Crystal; Symmetry; System; Method; Remark; Result
amorphous InGaZnO4; -; "O atom (bonded to 1 In and 3 Zn; 3.66 Å from the defect) at an O vacancy holding two H (charge +2; as one H on metal and a hydroxyl; the missing O was bonded to 3 In and 1 Ga; nearest metals In at 2.1 Å, In at 2.2 Å, Ga at 2.3 Å, In at 2.4 Å and Ga at 3.4 Å)"; r2SCAN meta-GGA; "not checked against measurements; a learned potential made the glass; without the cell's charged background, about 0.2 eV higher per unit of positive charge; with the core hole its sign may differ"; "initial-state contribution to the O 1s binding energy shift from the average over O atoms in the defect-free film 0.13 eV; defect-induced initial-state shift in the O 1s binding energy of the same atom 0.02 eV"
H-terminated Si(110) (apart from the reaction site); -; band of the Si-H stretch of SiH bonded to three Si (3 modes per cell) at the reacting site before the step SiH2Cl* → SiH* + HCl(g) (at two bonded surface atoms (Si-SiH2Cl and Si-H)), 1.3 nm² per periodic cell; r²SCAN+rVV10; -; "harmonic wavenumber of the lowest mode in the band 2133 cm^-1; ν̃_harm of the band's highest-wavenumber component 2170 cm^-1"
zinc(II) oxide; -; Cd-for-Zn substitution, uncharged defects, mean over crystal directions; PBEsol (partly with r²SCAN force constants) + T-matrix and Boltzmann transport; the same calculation in r2SCAN missed its lab check; "defect concentration for a 10% reduction in lattice thermal conductivity at 300 K 1.7e+19 cm^-3; defect concentration for a 50% reduction in lattice thermal conductivity at 300 K 4.1e+20 cm^-3"
amorphous SiO2 surface bearing 4.1 OH groups per nm²; -; "(1-ethyl-1,4-cyclohexadiene)(ethylbenzene)ruthenium adsorbed on a full inhibitor layer of butylphosphonic acid (bound by BuPO3H2 + OH* → PC4H10O3* + H2O; 3.4 per nm²), at a gas pressure of 10 Pa, in a 1.45 nm² simulation cell"; transition-state theory on HSE06-D3(BJ)//r²SCAN+rVV10; "not checked against measurements; one patch of a glass that a learned potential made; the slab has a lower form; with estimated vibrations"; log₁₀ of the equilibrium fractional surface coverage of the undissociated molecule at 250 °C, reactions excluded -7.8
the reaction CH2CH* → CH2* + CH* on Mo/N-terminated β-Mo2N(001); -; -; optB88-vdW//rev-vdW-DF2; the same calculation in rev-vdW-DF2 missed its lab check; intrinsic activation energy of the surface step, from the adsorbed reactant 0.74 eV
cubic BAs; F-43m; Zr on B's site, charge +1, Zr relaxed off the site; r2SCAN meta-GGA; -; Zr displacement from the ideal lattice site 0.99 Å
free-standing (111) slab of polar orthorhombic (Pca21) Hf0.5Zr0.5O2 with 8 cation layers; -; P ∥ c, alternating Hf/Zr planes, unpassivated; r²SCAN+rVV10; not checked against measurements; "average bond length of 2-fold coordinated O at the positive polar surface 2.05 Å; mean QTAIM charge of O with 2 nearest-neighbour cations at the polarisation's positive face -1.31 e; average bond length of 3-fold coordinated O at the positive polar surface 2.15 Å; mean QTAIM charge of O with 3 nearest-neighbour cations at the polarisation's positive face -1.34 e; average bond length of 4-fold coordinated O at the positive polar surface 2.18 Å; mean QTAIM charge of O with 4 nearest-neighbour cations at the polarisation's positive face -1.35 e"
monoclinic ZrO2(-111), hydroxylated (4.5 bridging OH per nm²); -; "MoCl5 adsorbed on a full inhibitor layer of butylphosphonic acid (bound by BuPO3H2 + OH* → PC4H10O3* + H2O; 4.5 per nm²), less one molecule per cell,, in-plane cell area 1.33 nm²"; transition-state theory on rev-vdW-DF2//r²SCAN+rVV10; "not checked against measurements; the reference layer relaxed to a lower form; with estimated vibrations"; "Arrhenius desorption activation energy of the intact molecule at 400 °C 0.48 eV; log10 of the first-order rate constant for molecular desorption in s⁻¹ at 250 °C 11.9; log10 of the first-order rate constant for molecular desorption in s⁻¹ at 400 °C 13.0"
amorphous HfO2 with 6.7 OH per nm²; -; ZrCl4 adsorbed, 1.19 nm² cell; optB88-vdW//r²SCAN+rVV10; "not checked against measurements; includes a surface proton's move; one patch of a glass that a learned potential made"; adsorption energy for molecular (undissociated) adsorption, negative if favorable -2.45 eV
clean (0001) surface of ruthenium; -; "reaction Hf(OtBu)4 → Hf(OtBu)3* + OtBu* (Hf(OtBu)4 = tetrakis(tert-butoxo)hafnium) at a full inhibitor layer of butanal (bound by butanal → C4H7O* + ½ H2; 3.8 per nm²), at a gas pressure of 10 Pa, in a 1.57 nm² simulation cell"; transition-state theory on optB88-vdW//r²SCAN+rVV10; "not checked against measurements; the inhibitors move aside, over an unknown barrier; with estimated vibrations"; base-10 logarithm of the unimolecular rate constant from the adsorbed state in s⁻¹ at 250 °C -18.7
amorphous Si3N4 with 4.3 NH2 and 4.3 NH per nm²; -; "HfI4 adsorbed on a full inhibitor layer of acetylacetone (enol) (bound by Hacac + NH2* → C5H7O2* + NH3; 3.4 per nm²), 1.16 nm² cell"; transition-state theory on r²SCAN+rVV10; "not checked against measurements; one patch of a glass that a learned potential made; the slab has a lower form; with estimated vibrations"; "Arrhenius desorption activation energy of the intact molecule at 250 °C 1.47 eV; log10 of the prefactor of molecular desorption in s⁻¹ at 250 °C 19.8; log10 of the first-order rate constant for molecular desorption in s⁻¹ at 150 °C 2.2; log10 of the first-order rate constant for molecular desorption in s⁻¹ at 250 °C 5.6; log10 of the first-order rate constant for molecular desorption in s⁻¹ at 350 °C 7.9"
L21 Cu2HfAl; -; monocrystalline with (110) top facet, current flow along [1-10], zero surface specularity; r²SCAN + a Boltzmann size-effect model; "not checked against measurements; its bulk resistivity comes from a calculation that missed its lab check"; "thin-film resistivity at 295 K and 5 nm thickness 26.4 μΩ cm; thin-film resistivity at 295 K and 10 nm thickness 19.7 μΩ cm; thin-film resistivity at 295 K and 20 nm thickness 16.1 μΩ cm"